First-principles data

| crystal | space group | functional | result |
|---|---|---|---|
| barium thulium oxide Ba₃Tm₄O₉ | R32, #155 | r2SCAN shifted to the HSE06 gap | refractive index at 589 nm (across c) 1.96; refractive index at 589 nm (along c) 1.99 |
| chopinite Mg3(PO4)2 | P21/c | DFT (r2SCAN) | elastic constant (C46) -13.7 GPa |
| NiHCl₄ | P-1, #2 | r2SCAN+U+rVV10 | volume 21.5 Å³ per atom |
| lanthanum copper silicide LaCu₃Si₂ | C2/m, #12 | DFT (r2SCAN) | plasma frequency 3.75 eV; rms Fermi velocity 5.35 ×10⁵ m/s; resistivity times mean free path 20.1 ×10⁻¹⁶ Ω m²; lowest plasma frequency 2.78 eV; highest plasma frequency 4.50 eV; resistivity times mean free path along best axis 15.1 ×10⁻¹⁶ Ω m² |
| Ti6MnFe | I4/mmm | DFT (r2SCAN) | elastic constant (C11) 203 GPa; elastic constant (C12) 134 GPa; elastic constant (C13) 84.7 GPa; elastic constant (C33) 180 GPa; elastic constant (C44) 53.9 GPa; elastic constant (C66) 107 GPa |
| KCaInCl4 | I4mm | r2SCAN+rVV10 | field gradient Vzz (K) -1.29 ×10²¹ V/m²; field gradient's asymmetry (K) 0.00; quadrupole coupling size (K) 1.88 MHz; highest NQR line (K) 0.940 MHz; field gradient Vzz (Ca) 0.55 ×10²¹ V/m²; field gradient's asymmetry (Ca) 0.00 |
| AgMgInF6 | P42nm | r2SCAN shifted to the HSE06 gap | onset of direct absorption at 1 per μm 4.34 eV; calculated onset above band gap 0.74 eV; onset of direct absorption at 10 per μm 7.49 eV; direct absorption at 589 nm 0.00 per μm; efficiency of an ideal solar cell 0.5 μm thick by direct absorption 0.0 % |
| C12H12NaO12Yb | C2221 | r2SCAN+rVV10 shifted to the HSE06 gap | refractive index at 589 nm (along a) 1.63; refractive index at 589 nm (along b) 1.69; refractive index at 589 nm (along c) 1.52 |
| strontium calcium titanium oxide Sr₂CaTi₃O₉ | Pm, #6 | DFT (r2SCAN) | energy above hull 11 meV/atom; cohesive energy 6.46 eV/atom; density 4.75 g/cm³ |
| Zn3In2F8 | C2/m | r2SCAN+rVV10 shifted to the HSE06 gap | refractive index at long wavelengths 1.75; electronic permittivity 3.07; refractive index at 589 nm 1.82; birefringence at long wavelengths 0.117; birefringence at 589 nm 0.162; Abbe number 13 |
| Nb2Mo3 | P4/mmm | DFT (r2SCAN) | calculated band gap 0.00 eV |
| yttrium manganese copper carbide Y₂Mn₄Cu₃C₃ | C2/c, #15 | DFT (r2SCAN) | field gradient Vzz (Y) 5.41 ×10²¹ V/m²; field gradient's asymmetry (Y) 0.56 |
| Y₆As₂PTe₃ | C2/m, #12 | r2SCAN+rVV10 | elastic constant (C46) -9.6 GPa |
| cesium copper hydride Cs₂CuH₃ | P6₃/mmc, #194 | r2SCAN+rVV10 | volume 23.6 Å³ per atom |
| Sc4IrGa3 | P4/mmm | DFT (r2SCAN) | reflectance (450 nm) 55 %; reflectance (550 nm) 56 %; reflectance (633 nm) 57 %; reflectance (650 nm) 58 % |
| intermetallic WFePt₄ | P4/mmm, #123 | DFT (r2SCAN) | states at Fermi level with spin-orbit coupling 0.59 per eV per atom; cohesive energy with spin-orbit coupling 5.75 eV/atom |